GaAlTe3 [Cm] / rev-vdW-DF2 / net spin moment: 0.00 Bohr magnetons per atom
KAg3Se2 [P-3m1] / DFT-HSE06 / net spin moment: 0.00 Bohr magnetons per atom
BaCrCl4 [I4_1/a, No. 88] / DFT-PBE / maximum on-site magnetic moment: 3.30 Bohr magnetons / magnetization: 0.00 T / FM stabilisation energy against the most favourable competing order: -0.4 meV per magnetic atom
KMnO4 [C2/c, No. 15], NSP calculation / DFT-r2SCAN / ΔEf: -1.56 eV atom⁻¹ [expt.: KMnO4 (Pnma): formation enthalpy -837.2 kJ/mol (298.15 K)]
ScCuZn [Amm2, No. 38] / DFT-r2SCAN / modulus of rigidity (G): 55 GPa / elastic modulus: 141 GPa
SrNiH3 [Pm-3m] / DFT-r2SCAN / V/N: 9.8 Å³ per atom
NH4PCl4 [C2/m, No. 12] / r²SCAN+D4 / theoretical smallest valence-to-conduction band separation at the same k-point: 4.53 eV
V3WB4 [Pmm2] / DFT-PBE / ρ: 8.35 g/cm³ / energy above the convex hull of competing phases: -3 meV atom⁻¹ / atomisation energy per atom: 6.96 eV atom⁻¹ / DOS at EF: 0.40 per eV per atom
Cu4CoO5 [C2/c, No. 15] / r²SCAN+U / ρ: 6.01 g/cm³
O3-type NaCrO2 / DFT-HSE06 / net spin moment: 0.00 Bohr magnetons per atom
Ce2Si7 [Cmmm, No. 65] / DFT-r2SCAN / V/N: 17.3 Å³ per atom
Zr2MnCo4Sn [I4_1/amd, No. 141] / DFT-PBE / ΔEf: -0.28 eV atom⁻¹
LiEu3N2 [P-3m1, No. 164] / r²SCAN+U / E(trivalent) − E(divalent): -0.01 eV per ion / volume contraction on going from the divalent to the trivalent state: 12.9 %
NaCaP [P4/nmm, No. 129] / DFT-r2SCAN / net spin moment: 0.00 Bohr magnetons per atom
NaLaW2O8 [I-4, No. 82] / DFT-r2SCAN / net spin moment: 0.00 Bohr magnetons per atom
AgSe2Br6 [P-1, No. 2] / r²SCAN+rVV10 / net spin moment: 0.00 Bohr magnetons per atom
Ca3CdO4 [Cmmm, No. 65] / DFT-r2SCAN / V/N: 13.5 Å³ per atom
K2Be5H12 [C2, No. 5] / DFT-r2SCAN / theoretical electronic band gap: 3.24 eV
BaSi [Cmcm] / DFT-r2SCAN / ρ: 4.34 g/cm³ / energy above the convex hull of competing phases: -30 meV atom⁻¹ / atomisation energy per atom: 3.88 eV atom⁻¹ / DOS at EF: 0.24 per eV per atom [expt.: density 4.433 g/cm³ (X-ray)]
GaTaF6 [P-1, No. 2] / DFT-HSE06 / theoretical smallest valence-to-conduction band separation at the same k-point: 1.84 eV
LiBi3O6 [R-3, No. 148] / r²SCAN+D4 / ΔEf: -1.30 eV atom⁻¹
K2CrOF5 [Cmcm, No. 63] / r²SCAN+U / ρ: 2.97 g/cm³ / energy above the convex hull of competing phases: 52 meV atom⁻¹
Rb3MnO4 [Cmc2_1, No. 36] / DFT-PBE / V/N: 21.0 Å³ per atom
RaOs2O6 [P-1, No. 2] / DFT-HSE06 / maximum on-site magnetic moment: 1.20 Bohr magnetons / magnetization: 0.00 T